Task: estimate the r2SCAN ΔSCF result for an O atom (neighbours Ga at 1.88 Å (which has 4 O), In at 2.10 Å (6 O), In at 2.13 Å (4 O); 3.15 Å from the defect) at an O vacancy holding one H (charge -1; as H on metal; the missing O was bonded to 2 In and 2 Ga; nearest metals Ga at 2.3 Å, In at 2.3 Å, Ga at 2.5 Å, In at 2.7 Å and Ga at 2.8 Å) in amorphous In-Ga-O with In:Ga = 1:1 (remark: not checked against measurements; a learned potential made the glass; it may ionize in a larger cell; metals trap two of the electrons, and in HSE06 such forms are almost never as stable as charge +1; without the cell's charged background, about 0.2 eV higher per unit of positive charge).
Answer: O 1s XPS binding energy shift vs. the mean over O atoms in the defect-free film -0.85 eV

Q: What does PBEsol ΔSCF on r2SCAN+rVV10 geometries give for an O atom (bonded to H and C, and to La of the surface; accepting 2 H bonds from O, donating an H bond to O) of intact adsorbed iPrOH on hydroxylated hexagonal La2O3(0001) surface at a coverage of 10.0 OH nm⁻² (at a coverage of 0.83/nm²) (remark: its lab check passed, but had no case like this; one of several forms of this termination; the surface is metastable, as it has a lower form; the substrate's O line converged slowly; a little less sure, as it converged slowly)?
A: The O 1s CLS relative to the substrate component is 3.53 eV.

Task: estimate the PBEsol ΔSCF on r2SCAN+rVV10 geometries result for an O atom (in O3Ru; bonded to Ru, and to Si of the surface) of reacted RuO4 (split into O2Ru (on Ge and Si), O (on Ge and Si) and O (on Si)) on Si0.5Ge0.5(100)-(2×1) slab whose dimer atoms each carry one Cl (at a coverage of 0.82/nm²) (remark: not checked against measurements; one random arrangement of the alloy; other products may be lower).
Answer: O 1s binding energy shift relative to O bonded to Ru in gas-phase RuO4 -3.14 eV

Task: estimate the HSE06 ΔSCF result for an O atom (bonded to 2 Si at 1.61 to 1.65 Å with an angle of 152°; 3.4 Å from the defect's centre; 0.4 Å into the amorphous SiO2 from the interface) at interstitial O (charge 0; 0.7 Å into the Si from the interface) in a stack of SiO2 on (110) silicon (remark: atoms' shifts narrowly missed their lab check; one small model of the interface).
Answer: ΔE_B(O 1s) relative to the same atom in the defect-free system -0.07 eV